Simulation summary

## tetragonal InPb (space group P4/mmm), at the lattice parameters of InSn
TPSS results
calculated band gap: 0.00 eV
observed: unstrained InPb (phase not stated): band gap = 0 eV (a metal, no gap)

## tetragonal TiPd2 (space group I4/mmm), -3% strain along the [001] axis, no transverse cell relaxation
MEAM (force field) results
energy relative to the unstrained cell: 11.54 meV/atom
uniaxial stress, positive in tension: -8.553 GPa

## monoclinic KLiCdS2 (space group P2/c)
MACE-MPA-0 (machine-learned potential) results
volume: 27.6 Å³/atom

## Pt3Cd (space group Pm-3m)
MACE-MPA-0 (machine-learned potential) results
lowest optical phonon at the zone centre (negative if imaginary): 91.41 cm⁻¹

## trigonal Al3Rh2 (space group P-3m1)
HSE06 results
volume: 15.2 Å³/atom

## tetragonal Au2ZnGeSe4 (space group I-42m)
r²SCAN results
volume: 24.6 Å³/atom

## NbPdGe (space group P-62m)
GGA-PBEsol results
remark: doubtful
resistivity at 300 K: 228.3 μΩ cm

## monoclinic Mg4TaPN6 (space group Cm)
optPBE-vdW results
hole mass (harmonic mean over directions): 1.717 m_e

## hexagonal ZrAuZn4 (space group P6/mmm)
HSE06 results
formation energy: -0.28 eV/atom

## monoclinic Ni4CdSb (space group C2/m)
r2SCAN+rVV10 results
formation energy: 0.06 eV/atom

## monoclinic Pt2P3N (space group P2_1)
r²SCAN results
shortest distance from Pt to its first shell of neighbours: 2.321 Å
longest distance from Pt to its first shell of neighbours: 2.410 Å

## rhombohedral Li4SrP2 (space group R-3m)
SCAN+rVV10 results
remark: doubtful: the cell isn't fully relaxed
calculated band gap: 1.33 eV

## alpha-titanium, -2.4% (10-10) biaxial strain
r²SCAN results
lattice constant c: 4.523 Å
density: 4.714 g/cm³
mean distance to the nearest neighbour: 2.798 Å
shortest distance from Ti to its first shell of neighbours: 2.798 Å
longest distance from Ti to its first shell of neighbours: 2.970 Å
strain normal to the (10-10) plane: 2.325 %
observed: unstrained Ti (hcp, P63/mmc): a = 2.95, c = 4.71 Å; unstrained Ti (hex, P63/mmc): density = 4.51 g/cm³

## gamma-lithium aluminum oxide
HSE06+BSE results
refractive index at 589 nm with excitons: 1.726
observed: refractive index = 1.6014 (γ, single crystal, at 633 nm, along c)

## cubic TiAgNiAl (space group F-43m), at the lattice parameters of TiRhNiAl
HSE12s results
magnetic moment: 0.06 μB/atom

## cubic YMgLa2 (space group Fm-3m)
HSE06 results
lowest optical phonon at the zone centre (negative if imaginary): 88.03 cm⁻¹